formula  space group  functional  calculated absorption onset relative to the band gap [eV]  direct absorption onset at α = 10 μm⁻¹ [eV]  direct contribution to the absorption coefficient at 589 nm [per μm]  η_max of an ideal 0.5 μm thick solar cell (direct transitions only) [%]
C24H24N10O8Zn  P-1  r2SCAN+rVV10 shifted to the HSE06 gap  0.18  3.46  0.00  1.8